DFT results

With RPBE on rescaled rev-vdW-DF2 geometries, we obtain for Pt in place of one Mo atom 3.0 Å below the Mo(100) surface (remark: the same calculation in rev-vdW-DF2 missed its lab check on pure metals) an energy to replace one molybdenum atom with platinum using the elemental solids as reservoirs of 0.40 eV and an energy of segregation from the corresponding site 4.6 Å deep to this site (negative if favorable) of 0.21 eV.
Calculations on the gas-phase ion-pair formation e⁻ + c-C3H6 → C3H5⁺ (SMILES [CH]1CC1) (rearranged) + H⁻ + e⁻ (parent molecule: cyclopropane) with B2GP-PLYP-D3(BJ)//ωB97X-D3(BJ) (remark: not checked against measurements) yield a thermochemical onset at 0 K of 10.73 eV.
Calculations on Al on Si's site in Si2N2O (space group Cmc21) (charge +1, spin 1, about C1 symmetry) with DD-PBE0 on HSE06 geometries yield a total spin-up minus spin-down population of the Al atoms of -0.01 electrons, a total spin-up minus spin-down population of the N atoms of 1.89 electrons, a total spin-up minus spin-down population of the O atoms of 0.13 electrons and a total spin-up minus spin-down population of the Si atoms of -0.01 electrons.
With DFT (PBEsol), we obtain for a single tungsten adatom at the B-type step edge, with its triangular microfacet, on platinum (111) (remark: the adatom is metastable, as it's lower once it enters or rearranges the surface) a nearest-neighbour distance to Pt at the foot of the step of 2.46 Å, a Bader atomic charge at the step foot of 1.15 e and an absolute value of the Hirshfeld magnetic moment at the step's foot of 0.00 μB.
Calculations on the gas-phase reaction cyclo[CH2CH2CH2CH2CHCH] → cyclo[CH2CH2CH2CHCHCH] + H with r2SCAN-D4//PBE0-D3(BJ) (remark: not checked against measurements) yield a ΔH$_r$(T = 298 K) of 320.7 kJ/mol.
With PBE0-D3(BJ), we obtain for the gas-phase reaction LaCp2(SiH3) → LaCp2 + SiH3 a r(La-Si), leaving ligand, reactant geometry of 3.037 Å, a Σ(Wiberg-Mayer bond orders) to the leaving ligand of 0.80, a reciprocal of the compliance constant of the bond that breaks of 71 N/m, a Bader fragment charge of the leaving ligand before dissociation of -0.60 e and a vertical electronic dissociation energy (unrelaxed fragments) of 268 kJ/mol.
With r2SCAN meta-GGA, we obtain for B substituting for Si at the coincidence interface of B20 CoSi(001) with O-terminated α-quartz SiO2(0001) (substituting for Si 0.6 Å from the interface plane, one solute atom per 1.54 nm², matched at 8:7 surface cells, rotated by 0°, SiO2 strained by 2.9% and 1.8%) (remark: not checked against measurements; an idealized interface, with no sites tried inside the SiO2; the partner has distorted; the host has moments that may be an artifact; the interface was relaxed in a higher electronic state) a segregation energy E$_{seg}$ (zero: solute substituting in bulk CoSi, negative: bound) of -0.93 eV.
Calculations on an unsupported 6-cation-layer (010) slab cleaved from ferroelectric o-HfO$_2$ (Pca21) (c as the polar axis, lateral cell dimensions optimized, areas of the unrelaxed slab, no adsorbates) with one-shot HSE06 on r2SCAN+rVV10 orbitals and geometries (remark: not checked against measurements; the k-mesh can miss a band edge) yield an energy from the valence band maximum to the vacuum level (average of both surfaces) of 8.23 eV, a mean electron affinity of the two faces of 2.76 eV and a theoretical band gap (counting any surface states) of 5.48 eV.
With r2SCAN + SOC, we obtain for Lu3Ir (space group Pnma) (r2SCAN structure, axes c < a < b) an average Fermi velocity of 2.29 ×10⁵ m/s.
With r2SCAN on r2SCAN+rVV10 geometries, we obtain for a surface Si atom (bonded to 3 O, and to O of the adsorbate; 1.4 Å below the adsorbate-free surface's top heavy atom) beside the adsorbed product of the step OH* + CF3COOH → O2CCF3* + H2O on α-cristobalite SiO2(101) with 4.9 single silanols per nm² (coverage 0.61 per nm²) (remark: the product may have lower forms) a Bader atomic charge q(Si) in the electronic ground state of 3.23 e and a Bader charge on core-ionised Si, counting the hole's positive charge of 3.50 e.
With HSE06 ΔSCF on r2SCAN+rVV10 geometries, we obtain for an N atom (bonded to 2 C and Hf, and to In of the surface) of intact adsorbed Hf(NMe2)4 on clean surface of InGaZnO$_4$ in the amorphous phase (at a coverage of 0.86/nm²) (remark: its lab check passed, but had no case like this; one small patch, and a learned potential made the glass; partly dissociated, with a bond stretched by over 18%) a N 1s core-electron binding energy (CEBE) from the adsorbate-free substrate's vacuum level on a scale anchored to one measured line of 404.00 eV.
With r2SCAN meta-GGA, we obtain for a substitutional nitrogen impurity (N_O) in amorphous In-Ga-Zn-O of composition In:Ga:Zn = 2:2:1 (at an O site originally bonded to In at 2.12 Å, Zn at 2.13 Å, In at 2.19 Å, In at 2.25 Å, Fermi level at the conduction band minimum, against ½N2 and ½O2) (remark: a learned potential made the glass; not checked against measurements, and a related check on crystals missed; a single hole may be bound too weakly; one site in one model) a formation energy in charge state 0 of 4.61 eV.
Calculations on the gas-phase ligand exchange Ni(CH2CHCH2)Cp + Al(CH3)3 → Ni(CH3)Cp + Al(CH2CHCH2)(CH3)2 with r2SCAN-D4//ωB97X-D3(BJ) (remark: not checked against measurements) yield a ΔH$_r$(T = 298 K) of 135.4 kJ/mol.
Calculations on a regular C-C bond with added H (charge 0; spin moment 1 μB; 1.0 Å into the 4H-SiC from the interface at the Si face (0001) of 4H-SiC; nearest its centre are C at 0.7 Å, C at 1.2 Å and H at 1.3 Å) in a stack of SiO$_2$ on the {0001} faces of 4H-SiC (structural model 4) with PBEsol on HSE06 geometries (remark: atoms' shifts narrowly missed their lab check; one small model of the interface; the passivant doesn't stay bonded at the defect; the named bond stays whole, and another breaks) yield an initial-state Si 2p BE with the defect minus that without it, for one atom 2.8 Å from the defect center of -0.08 eV, an initial-state C 1s BE with the defect minus that without it, for one atom 2.9 Å from the defect center of 0.16 eV, a change in Si 2p binding energy on introducing the defect (initial-state model, single atom, lower in value of 2 kinds of site 3.1 Å from the defect centre) of -0.06 eV, an initial-state contribution to the defect-induced Si 2p binding-energy shift ΔE$_B$ of an individual atom 3.1 Å from the defect center (algebraically higher of 2 distinct shifts at that distance) of 0.07 eV, an initial-state O 1s BE with the defect minus that without it, for one atom 3.1 Å from the defect center of 0.04 eV and a change in Si 2p binding energy on introducing the defect (initial-state model, single atom, lower in value of 2 kinds of site 3.2 Å from the defect centre) of -0.27 eV.
With rev-vdW-DF2, we obtain for solid Al(py)Br3 (molecular solid, P21/c, 4 f.u. per primitive cell) an average Al–Br bond length of 2.305 Å, an average Al–N bond length of 1.949 Å, a closest intermolecular Br···H contact of 2.80 Å, a closest intermolecular Br···C contact of 3.62 Å, a closest intermolecular Br···N contact of 3.52 Å and a closest intermolecular Br···Al contact of 4.27 Å.
With r2SCAN-D4//ωB97X-D3(BJ), we obtain for the gas-phase dissociative electron attachment e⁻ + NiCl2(NMe3) → NiCl(NMe3) + Cl⁻ (remark: not checked against measurements) a thermochemical onset at 0 K of 0.12 eV.
With CCSD(T)//ωB97X-D3(BJ), we obtain for the gas-phase dissociative ionization e⁻ + SnFBr → SnBr + F⁺ + 2 e⁻ (remark: not checked against measurements) a thermochemical onset at 0 K of 22.39 eV.
With RPBE//rev-vdW-DF2, we obtain for the reaction CNC* → CN* + C* on Co(0001) an activation energy from the adsorbed reactant of 0.48 eV.
With HSE06 on r2SCAN geometries, we obtain for Si-site Rh impurity at the 30-degree Shockley partial dislocation in cubic Si (space group Fd$\bar{3}$m, No. 227) (Burgers vector 1/6⟨112⟩, line along ⟨110⟩, glide plane (111), core structure: glide set, with its core atoms paired along the line, one defect per 15.4 Å of line) (remark: the same calculation in r2SCAN missed its lab check) an E$_b$ to the dislocation (E$_b$ > 0 attractive), E$_F$ at midgap, q$_{core}$ = -1, q$_{bulk}$ = +1 of 0.80 eV, a segregation energy to the dislocation for charge state +1, sign chosen so that positive means attraction of 0.22 eV, a segregation energy to the dislocation for charge state 0, sign chosen so that positive means attraction of 0.64 eV and a segregation energy to the dislocation for charge state -1, sign chosen so that positive means attraction of 1.11 eV.
With B3LYP-D4/C-PCM, we obtain for the transition state in the aqueous cleavage of the Si-Cl bond of SiCl(OH)2-Cl by OH⁻ (3 further explicit waters, etchant at 1 mol/L, direct path with no adduct; at this point: Si-O forms, Si-Cl breaks and 3 H transfers) a length of the Si–Cl bond to the leaving group of 2.246 Å, a magnitude of the imaginary vibrational frequency of 168 cm-1, a r(Si–O, forming) of 2.228 Å and an attack angle relative to the bond to the leaving group of 172 °.
Calculations on the gas-phase dissociative electron attachment e⁻ + ZrCl4(py) → ZrCl4⁻ + pyridine (py: pyridine) with ωB97M-V//ωB97X-D3(BJ) (remark: not checked against measurements) yield a thermochemical onset at 0 K of -0.70 eV.
Calculations on the reaction C2H2* → 2 CH* on Si-terminated C49-TiSi2(021) (axes a < c < b) with RPBE//rev-vdW-DF2 (remark: not checked against measurements) yield a reaction energy relative to isolated adsorbed species, without coadsorbate interactions of -0.67 eV.
With scalar-relativistic r2SCAN, we obtain for the isolated neutral Ca–Rh diatomic system (lowest electronic state found, unrestricted calculation) a number of unpaired electrons (n$_α$ − n$_β$) at r = 1.2 Å of 1, a number of unpaired electrons (n$_α$ − n$_β$) at r = 1.3 Å of 1, a number of unpaired electrons (n$_α$ − n$_β$) at r = 1.4 Å of 1, a number of unpaired electrons (n$_α$ − n$_β$) at r = 1.5 Å of 1, a number of unpaired electrons (n$_α$ − n$_β$) at r = 1.6 Å of 1 and a number of unpaired electrons (n$_α$ − n$_β$) at r = 1.8 Å of 1.
Calculations on the cleavage of the In–Sb bond by HCl in water for the InCl$_2$(H$_2$O)-SbH$_2$ cluster model of InSb (3 additional explicit water molecules, 1 M preassociated etchant, incoming ligand binds to the metal first) with PBE0-D3(BJ)/SMD//B3LYP-D4 (remark: this method missed its lab check; in ωB97M-V/SMD it lies below a neighboring minimum, so is no barrier from that side; includes the metal's uptake of water; the metal may hold too few waters) yield a Gibbs free energy change from the isolated reactants to transition state 3 (indium–antimony bond scission) at 25 °C of 33.5 kJ/mol.
With r2SCAN+rVV10, we obtain for a shorted capacitor of tetragonal (P4mm) PbTiO3 (001) between RuO2-ended SrRuO3(001) electrodes (17 cation planes thick, ending in PbO, cubic perovskite SrRuO3 strained to fit the film, abrupt single-domain model, at the interface that the polarization points toward) (remark: not checked against measurements) a N$_{contacts}$/A for Pb(film)–Sr(electrode) of 6.6 per nm², a minimum d(Pb–Sr) across the interface (film Pb, electrode Sr) of 3.87 Å and a mean separation of film Pb and electrode Sr atoms in contact across the interface of 3.87 Å.
Calculations on a surface Ir atom (bonded to 9 Ir, and to In of the adsorbate; level with the adsorbate-free surface's top heavy atom; one of 3 alike) beside the adsorbed product of the step InMe3 → InMe2* + Me* on pristine Ir(111) (at a coverage of 0.98/nm²) with r2SCAN+rVV10 (remark: the product may have lower forms) yield a smallest bond length d(Ir–Ir) of 2.68 Å, a maximum Ir–Ir bond length of 2.75 Å and an Ir–In bond length to the adsorbate of 2.83 Å.
With r2SCAN-D4//PBE0-D3(BJ), we obtain for the gas-phase reaction Sn(tBu)(NMe2)3 + NH3 → Sn(tBu)(NH2)(NMe2)2 + HNMe2 (remark: not checked against measurements) a 298 K reaction enthalpy of -2.4 kJ/mol.
Calculations on an isolated pair of neutral Sc and Pd atoms (lowest electronic state found, relative to the separate atoms) with scalar-relativistic MP2 (remark: not checked against measurements) yield a two-body interaction energy at 0.3 Å separation of 6635.9 eV, a two-body interaction energy at 0.35 Å separation of 4451.5 eV, a two-body interaction energy at 0.4 Å separation of 3110.4 eV, a two-body interaction energy at 0.45 Å separation of 2243.5 eV, a two-body interaction energy at 0.5 Å separation of 1658.1 eV and a two-body interaction energy at 0.6 Å separation of 955.5 eV.
Calculations on a shorted capacitor of polar (Pca21) ZrO2 (001) between Pt(111) electrodes (8 cation planes thick, fcc Pt strained to fit the film, abrupt single-domain model, polarization counted from cubic fluorite) with TASK on r2SCAN+rVV10 geometries (remark: the same calculation in HSE06 missed its lab check; the electrode is strained by up to 5.3%; an electrode reconstructed) yield an electron Schottky barrier height with polarization pointing away from the interface of 3.05 eV, an electron Schottky barrier height with polarization pointing toward the interface of 3.16 eV, a Schottky barrier for holes Φ$_{Bp}$ (P away from the contact) of 2.04 eV and an E$_F$ − E$_V$ at the interface that the polarisation points towards of 1.93 eV.
As measured, Hf2Si (I4/mcm) has a = 6.48, c = 5.21 Å (tetragonal). Calculations on Hf2Si (space group I4/mcm) with RPBE yield a lattice parameter a of 6.6288 Å and a c lattice constant of 5.2299 Å.
With r2SCAN + T-matrix and Boltzmann transport, we obtain for a substitutional Ge impurity at the P site in cubic GaP (defects of charge -1 at 1 × 10²⁰ cm⁻³, no scattering by free electrons or holes) (remark: this method missed its lab check on dopants that give free carriers; the defect's scattering is probably a little low) a lattice thermal conductivity (T = 300 K, boundary mean free path Λ$_b$ = 20 nm) of 6.92 W/m-K, a lattice thermal conductivity (T = 300 K, boundary mean free path Λ$_b$ = 100 nm) of 16.2 W/m-K and a lattice thermal conductivity (T = 300 K, boundary mean free path Λ$_b$ = 1000 nm) of 35.2 W/m-K.
Calculations on a substitutional Li impurity at the Zn site in wurtzite ZnO (q = -1, without phonon-carrier scattering, orientational average) with r2SCAN + T-matrix and Boltzmann transport (remark: this method missed its lab check on dopants that give free carriers; the defect's scattering is probably a little low) yield a phonon thermal conductivity at room temperature and a defect density of 1 × 10¹⁷ cm⁻³ of 48.1 W/m-K, a 300 K lattice thermal conductivity at a defect density of 1E18 cm-3 of 48.0 W/m-K, a lattice thermal conductivity κ$_l$ (300 K, 1e19 defects/cm³) of 46.9 W/m-K, a phonon thermal conductivity at room temperature and a defect density of 1 × 10²⁰ cm⁻³ of 39.2 W/m-K and a phonon thermal conductivity at room temperature and a defect density of 1 × 10²¹ cm⁻³ of 19.5 W/m-K.